Calculated properties

compound  system  functional  remark  result
amorphous InGaZnO4 of low density (4.75 g/cm³)  O atom (bonded to 2 In and 1 Ga; 1.81 Å from the defect) at interstitial H (charge +1; as a hydroxyl; nearest metals Ga at 2.4 Å, Ga at 2.6 Å, Zn at 2.7 Å, Zn at 2.9 Å and In at 3.2 Å)  LAK on r2SCAN geometries  such values missed their lab check; a learned potential made the glass; the sign means little, as η is near 1  C_Q(¹⁷O) 2.41 MHz
a-C:H with a hydrogen content of 36 at.% (simulation cell C96H54)  one NH3 molecule, bottleneck of one simulation box, all-C ring of size 21, nearest atom of the unperturbed glass 1.25 Å from the center, minimum guest–host separation r(H···H) = 1.65 Å  rev-vdW-DF2 on r2SCAN+rVV10 geometries  not checked against measurements; the glass is a bond-switching model; for the intact gas, which may also react with the glass  E_TS − E_gas for permeation (TS: highest point of the easiest path through the glass, gas: free-gas reference state) 1.42 eV; E_TS − E_min for diffusion (TS: highest point of the easiest path through the glass, min: lowest-energy site) 1.97 eV